Calculated properties

HSE06+D3 run on PS (space group C2/c) finished: minimum optical phonon frequency ω_min at the Γ point (imaginary modes negative) = 18.57 cm^-1
DFT (r2SCAN) run on InGa5As3Sb3 (space group P3m1, No. 156), +1.6% (0001) biaxial strain finished: minimum optical phonon frequency ω_min at the Γ point (imaginary modes negative) = 32.16 cm^-1
SevenNet-l3i5 (machine-learned potential) run on Sn3Ge5 (space group Pmm2, No. 25) finished: minimum optical phonon frequency ω_min at the Γ point (imaginary modes negative) = 44.39 cm^-1
HISS run on Be2Nb (space group P6/mmm, No. 191) finished: minimum optical phonon frequency ω_min at the Γ point (imaginary modes negative) = 440.6 cm^-1
rVV10 run on Hf2ZrMoSe8 (space group C2/m, No. 12) (remark: not the ground state) finished: minimum optical phonon frequency ω_min at the Γ point (imaginary modes negative) = 45.74 cm^-1
DFT-PBEsol run on HfPtO4 (space group I41md, No. 109), cell parameters taken from GePtO4 finished: minimum optical phonon frequency ω_min at the Γ point (imaginary modes negative) = -191.9 cm^-1
DFT-PBEsol run on Ni5Al3 (space group Cmmm, No. 65), +2% (100) biaxial strain finished: minimum optical phonon frequency ω_min at the Γ point (imaginary modes negative) = 112.6 cm^-1
vdW-DF2 run on MnRuRhGe (space group F-43m, No. 216) finished: minimum optical phonon frequency ω_min at the Γ point (imaginary modes negative) = 155.9 cm^-1
DFT-PBEsol run on NaCl-type indium arsenide, -4.5% [110] uniaxial strain finished: minimum optical phonon frequency ω_min at the Γ point (imaginary modes negative) = 120.1 cm^-1
MACE-MPA-0 (machine-learned potential) run on NbMoN (space group P4/nmm, No. 129), -1% (001) biaxial strain finished: minimum optical phonon frequency ω_min at the Γ point (imaginary modes negative) = 96.38 cm^-1
HSE12s run on NiAs-type aluminum phosphide, at 8 GPa finished: minimum optical phonon frequency ω_min at the Γ point (imaginary modes negative) = 221.5 cm^-1
SevenNet-l3i5 (machine-learned potential) run on CsVS2 (space group C2/c, No. 15) finished: minimum optical phonon frequency ω_min at the Γ point (imaginary modes negative) = 32.95 cm^-1
DFT-PBEsol run on YZr2Rh (space group P4mm, No. 99) finished: minimum optical phonon frequency ω_min at the Γ point (imaginary modes negative) = 91.95 cm^-1
PET-OMat-S (machine-learned potential) run on Y4FeRuNi2 (space group I4/mmm, No. 139), -1.5% (110) biaxial strain finished: minimum optical phonon frequency ω_min at the Γ point (imaginary modes negative) = 81.26 cm^-1
PET-OMAD-S+D3(BJ) (machine-learned potential) run on SiCl3 (space group R-3), at 8 GPa finished: minimum optical phonon frequency ω_min at the Γ point (imaginary modes negative) = 71.97 cm^-1
PET-OMat-S (machine-learned potential) run on La2NiZn (space group Amm2), at 3 GPa finished: minimum optical phonon frequency ω_min at the Γ point (imaginary modes negative) = 63.16 cm^-1